At the ωB97M-V//ωB97X-D3(BJ) level, the gas-phase dissociation TiMeCl → TiMe + Cl (remark: not checked against measurements) shows a bond dissociation energy at 0 K of 4.98 eV.
At the r2SCAN-D4//ωB97X-D3(BJ) level, the gas-phase dissociation SiMe2(OSiMe3)2 → (CH3)3SiOSi(CH3)2OSi(CH2)(CH3)2 + H (parent molecule: octamethyltrisiloxane) (remark: not checked against measurements) shows a bond dissociation energy at 0 K of 4.10 eV.
According to r2SCAN-D4//ωB97X-D3(BJ), the gas-phase dissociation InMe(OAc) → In(OAc) + CH3 (remark: not checked against measurements) has a bond dissociation energy at 0 K of 0.73 eV.
According to CCSD(T)//ωB97X-D3(BJ), the splitting of a free TiCl2I molecule into neutral TiClI and Cl fragments (remark: not checked against measurements) has a bond dissociation energy at 0 K of 4.50 eV.
At the PBE0-D3(BJ)//ωB97X-D3(BJ) level, the gas-phase dissociation Zn(NCO)2 → Zn(NCO) + NCO (remark: not checked against measurements) shows a bond dissociation energy at 0 K of 4.33 eV.
According to r2SCAN-D4//ωB97X-D3(BJ), the splitting of a free WSCl2 molecule into neutral WSCl and Cl fragments (remark: not checked against measurements; a ground state's spin is unsure) has a bond dissociation energy at 0 K of 4.63 eV.
At the PBE0-D3(BJ)//ωB97X-D3(BJ) level, the gas-phase dissociation InMe(NH2)2 → InMe(NH2) + NH2 (remark: not checked against measurements) shows a bond dissociation energy at 0 K of 3.01 eV.
At the B2GP-PLYP-D3(BJ)//ωB97X-D3(BJ) level, the gas-phase dissociation SiH2(OEt)2 → SiH2(OEt) + OEt (remark: not checked against measurements; a structure keeps a stray imaginary mode) shows a bond dissociation energy at 0 K of 5.01 eV.